{"compound": "In5AlAs4N2", "space_group": "Pmm2", "method": "PBEsol", "mean atomic volume [Å^3/atom]": 22}